DFT results

- methylated amorphous SiO2 (a model of SiOCH), with 2.8 Si-CH3 and 1.4 OH per nm², reaction O-H* + CoCp(CO)2 → O-Co(CO)2* + CpH (CoCp(CO)2 = dicarbonyl(cyclopentadienyl)cobalt), 1.45 nm² cell, gas at 10 Pa: transition-state theory on HSE06-D3(BJ)//r²SCAN+rVV10 (remark: r2SCAN+rVV10 missed its lab check on sticking probabilities; a structure isn't fully relaxed; one patch of a glass that a learned potential made; the slab may have a lower form) log10 of the net rate per site in s⁻¹ at 150 °C, ignoring competing reactions -12.9, log10 of the net rate per site in s⁻¹ at 250 °C, ignoring competing reactions -10.6, log10 of the net rate per site in s⁻¹ at 350 °C, ignoring competing reactions -9.1, log10 of the net rate per site in s⁻¹ at 450 °C, ignoring competing reactions -7.9